Simulation summary

## the gas-phase dissociative electron attachment e⁻ + CHCl3 → CHCl2 + Cl⁻
B2GP-PLYP-D3(BJ)//ωB97X-D3(BJ) results
remark: not checked against measurements
thermochemical threshold Eth(0 K): -0.46 eV

## hexagonal gallium mononitride, nearest-neighbor V(Ga)–F(i) pair, charge -2, Cs symmetry, local vibrational mode: the only one, mainly a stretch of N-F
r2SCAN results
normalized kinetic energy distribution (KED) weight in the mode for a neighboring N atom 1.46 Å away from the defect's F: 0.55
KE(defect F)/KE(mode): 0.45
tilt of the defect F atom's oscillation direction away from the c-axis: 68 °

## amorphous oxide with a metal composition of In:Ga:Zn = 4:2:3, O atom (neighbours Zn at 2.02 Å (which has 4 O), Zn at 2.07 Å (4 O), In at 2.16 Å (4 O), In at 2.19 Å (5 O); 2.82 Å from the defect) at an O vacancy (charge +1; the missing O was bonded to 2 In and 2 Zn; nearest metals In at 2.0 Å, Zn at 2.2 Å, Zn at 2.6 Å, In at 3.2 Å and In at 3.5 Å)
LAK on r2SCAN geometries results
remark: not checked against measurements; a learned potential made the glass; it may ionize in a larger cell; this form is never the stable one in HSE06
oxygen-17 isotropic hyperfine coupling (HFC): -105 MHz
principal ¹⁷O HFCC (smallest in magnitude): -94.0 MHz
principal ¹⁷O HFCC (middle in magnitude): -94.0 MHz
largest-magnitude principal component of the oxygen-17 hyperfine interaction: -128 MHz

## the reaction CH3CH2CH* → CH3CH2C* + H* on Si-terminated hexagonal MoSi2(10-11)
harmonic transition-state theory on rev-vdW-DF2 results
remark: this method missed its lab check on barriers
log10(k1/s⁻¹), forward step, T = 200 °C: 6.0
log10(k1/s⁻¹), forward step, T = 300 °C: 7.3
log10(k1/s⁻¹), forward step, T = 400 °C: 8.1
base-10 logarithm of the per-site reverse rate constant in s⁻¹ at 300 °C and unit coverages: 8.2

## zinc-blende GeSi, Sr(Ge), with the pure elements as reservoirs
HSE06 results
remark: not converged with the cell's size; not checked against measurements
midgap formation energy: 3.41 eV
equilibrium charge state for a mid-gap Fermi level: -1 e
defect formation energy of the 0 charge state for EF at the valence band edge: 3.52 eV
defect formation energy of the -1 charge state for EF at the valence band edge: 3.96 eV
defect formation energy of the -2 charge state for EF at the valence band edge: 4.76 eV

## C–O bond scission in CO* to give C* + O* on Ru(0001) at a precoverage of 11.8 O nm⁻², 1.02 nm² cell
rev-vdW-DF2 results
remark: not checked against measurements
reaction energy for separately adsorbed reactants and products: 2.24 eV

## AlN (wurtzite), Gd content 16.7% of cation sites, (0001) film at +2% biaxial strain, one quasi-random Al40Gd8N48 cell, lowest unconstrained path found for polarization reversal in 48 formula units
r2SCAN+rVV10 results
remark: not checked against measurements
ferroelectric switching energy barrier: 59.6 meV per formula unit

## a-HfO2/a-InGa3Zn2O8 interface with a nearby oxygen vacancy, 0.9 Å into the amorphous HfO2 from interface 2, at a site bonded to 2 Hf + 1 Zn
HISS results
remark: one site in one model; not converged with the cell's size; a lower structure may be missing; the same calculation in HSE06 missed its lab check
defect effective U parameter centered on charge state +1: -0.87 eV

## amorphous In-Ga-Zn oxide (In:Ga:Zn = 1:4:1), O atom (neighbours Ga at 1.95 Å (which has 5 O), Ga at 1.99 Å (5 O), Ga at 2.01 Å (5 O), Ga at 2.08 Å (6 O)), defect-free, quenched sample 2
r2SCAN results
remark: not checked against measurements; a learned potential made the glass
initial-state ΔBE(O 1s) vs. the O mean in the defect-free film: 0.41 eV

## gaseous SnH2(PMe3), name: dihydrido(trimethylphosphine)tin
binary-encounter-Bethe (BEB) theory on Hartree-Fock orbitals with an ωB97M-V threshold results
remark: not checked against measurements
peak total electron-impact ionisation cross-section: 17.6 Å²
peak position of the electron-impact ionization cross section: 62 eV

## clean germanium (001) surface with a 2×1 reconstruction, reaction SiH4(g) → SiH3* + H* (dissociative adsorption) at the two atoms of one dimer (bare Ge and bare Ge), 2.56 nm² cell
RPBE//r2SCAN+rVV10 results
remark: r2SCAN+rVV10 missed its lab check on barriers
Ea from the adsorbed state: 0.54 eV
ETS − E(separated reactants): 0.75 eV
activation energy of the reverse reaction: 1.59 eV
overall energy barrier (largest rise from any state to a later one): 0.75 eV

## F adsorbed on clean Al(100), coverage 9.4 nm⁻², 1.27 nm² cell
r2SCAN+rVV10 results
remark: a rebuilt layer, which a real surface needn't reach; from a provisional projection
ICOHP_avg,before of retained Al–Al back bonds for surface Al that ends up bonded to 1 added F: -1.99 eV
final-state average ICOHP of the unbroken back bonds to Al of surface Al atoms having 1 added F neighbors: -2.12 eV